Formula & Symmetry & System & Functional & Remark & ¹⁷O HFC principal value A$_{ii}$ (lowest in magnitude) [MHz] & ¹⁷O HFC principal value A$_{ii}$ (second largest in magnitude) [MHz] & Oxygen-17 hyperfine interaction tensor eigenvalue farthest from zero [MHz] & Core correction A$_{1c}$ to the ¹⁷O Fermi-contact hyperfine coupling [MHz] \\
\hline
ordered Hf$_{0.5}$Zr$_{0.5}$O$_2$ & #7 & Ta$_{Hf}$–Si$_{Hf}$ pair, polar orthorhombic phase, Hf and Zr in alternate (001) planes, charge 0, spin 1/2, about C1 symmetry, nucleus: O with 1 Ta at 2.10 Å, 2 Zr at 2.15 to 2.20 Å and 1 Hf at 2.26 Å, 2.1 Å from the atom with the most spin & HSE06 & this charge is never the stable one & 4.60 & 5.62 & -6.41 & 1.49 \\
rutile (TiO$_2$) & - & Ir$_{Ti}$, charge 0, spin 1/2, about C2h symmetry, nucleus: O with 2 Ti at 1.95 to 1.97 Å and 1 Ir at 1.98 Å, 1.98 Å from the atom with the most spin, mean of 2 alike & HSE06 & - & 5.10 & 6.63 & -26.5 & 8.07 \\
rutile GeO$_2$ & #136 & Ru$_{Ge}$, charge 0, spin 1, about D2h symmetry, nucleus: O with 2 Ge at 1.86 to 1.90 Å and 1 Ru at 1.95 Å, 1.95 Å from the atom with the most spin, mean of 4 alike & HSE06 & - & 3.37 & 4.47 & -17.7 & 5.08 \\
m-HfO$_2$ & - & Sn$_{Hf}$–Ba$_{Hf}$ pair, charge -1, spin 1/2, about C1 symmetry, nucleus: O with 1 Sn at 1.99 Å, 1 O at 2.04 Å, 2 Hf at 2.08 to 2.85 Å and 1 Ba at 2.48 Å, 2.04 Å from the atom with the most spin & HSE06 & - & 0.17 & -1.00 & -215 & 61.7 \\
monoclinic Ga$_2$O$_3$ & - & Fe$_{Ga}$–Ca$_{Ga}$ pair, charge +1, spin 3/2, on the Ga site with 6 O at a mean 2.00 Å and the Ga site with 6 O at a mean 2.00 Å, about C1 symmetry, nucleus: O with 1 Fe at 1.87 Å and 2 Ga at 1.89 to 1.93 Å, 1.87 Å from the atom with the most spin & HSE06 & the ground state is unsure & 1.91 & -6.25 & -15.3 & 1.34 \\
sapphire (Al$_2$O$_3$) & - & Mg$_{Al}$–Ca$_{Al}$ pair, charge -1, spin 1/2, about C1 symmetry, nucleus: O with 3 Al at 1.85 to 1.97 Å and 1 Mg at 2.21 Å, 2.16 Å from the atom with the most spin & HSE06 & - & 6.98 & 7.42 & -208 & 60.0 \\
monoclinic ZrO$_2$ & #14 & O$_{i}$–Hf$_{Zr}$ pair, charge -1, spin 1/2, about C1 symmetry, nucleus: O with 1 O at 2.04 Å, 1 Hf at 2.08 Å and 2 Zr at 2.15 to 2.21 Å, 2.04 Å from the atom with the most spin & HSE06 & this charge is never the stable one & 8.99 & 9.83 & -183 & 55.8 \\
ZrSiO$_4$ & #141 & V$_{Si}$, charge 0, spin 1, about C1 symmetry, nucleus: O with 1 Si at 1.64 Å and 2 Zr at 2.17 to 2.24 Å, 2.65 Å from the atom with the most spin & HSE06 & a lower, rearranged state exists; the state is in doubt & -0.66 & -0.69 & -6.51 & 1.34 \\
cubic Y$_2$O$_3$ & - & Ca$_{Y}$–Ca$_{Y}$ pair, charge -1, spin 1/2, on the Y site with 6 O at a mean 2.28 Å and the Y site with 6 O at a mean 2.28 Å, about C1 symmetry, nucleus: O with 4 Y at 2.25 to 2.37 Å, 2.89 Å from the atom with the most spin & HSE06 & this charge is never the stable one & -0.71 & -0.87 & -29.7 & 8.14 \\
periclase (MgO) & - & Sc$_{Mg}$–F$_{O}$ pair, charge 0, spin 1, about Cs symmetry, nucleus: O with 6 Mg at 2.10 to 2.13 Å, 4.56 Å from the atom with the most spin, mean of 2 alike & HSE06 & the ground state is unsure & -12.2 & -12.3 & -14.1 & 0.11 \\
rutile SnO$_2$ & #136 & Rh$_{Sn}$, charge 0, spin 1/2, about D2h symmetry, nucleus: O with 1 Rh at 1.97 Å and 2 Sn at 2.10 Å, 1.97 Å from the atom with the most spin, mean of 2 alike & HSE06 & - & 7.51 & 9.34 & -42.3 & 13.3 \\
c-In$_2$O$_3$ & - & F$_{i}$–Zn$_{In}$ pair, charge -1, spin 1/2, on the In site with 6 O at a mean 2.18 Å, about C1 symmetry, nucleus: O with 1 Zn at 2.01 Å and 2 In at 2.20 to 2.27 Å, with the most spin & HSE06 & - & 77.1 & 78.3 & -313 & 113 \\
alpha-quartz SiO$_2$ & #154 & Hf$_{Si}$–As$_{Si}$ pair, charge 0, spin 1/2, about C1 symmetry, nucleus: O with 1 Si at 1.63 Å and 1 As at 1.75 Å, 1.75 Å from the atom with the most spin & HSE06 & this charge is never the stable one & -28.9 & -29.1 & -58.2 & 6.88 \\
HfSiO4 & I41/amd & Fe on Hf's site, charge -1, spin 5/2, about D2d symmetry, nucleus: O with 1 Si at 1.61 Å, 1 Hf at 2.06 Å and 1 Fe at 2.32 Å, 2.32 Å from the atom with the most spin, mean of 4 alike & HSE06 & - & -3.46 & -3.83 & -11.6 & 1.68 \\
InGaZnO$_4$ & #10 & Mg$_{Zn}$–Li$_{Zn}$ pair, Ga and Zn ordered in rows, charge +1, spin 1, about Cs symmetry, nucleus: O with 1 Ga at 1.92 Å, 1 Li at 1.99 Å and 1 Zn at 2.04 Å, with the most spin, mean of 2 alike & HSE06 & - & 37.9 & 38.6 & -152 & 54.4 \\
tetragonal SrTiO$_3$ & - & Tc$_{Ti}$, charge -1, spin 1, about C2h symmetry, nucleus: O with 1 Ti at 1.93 Å, 1 Tc at 1.98 Å and 2 Sr at 2.68 to 2.69 Å, 1.98 Å from the atom with the most spin, mean of 2 alike & HSE06 & some of the distortion may be the host's own & -2.23 & -3.23 & 7.10 & 4.34 \\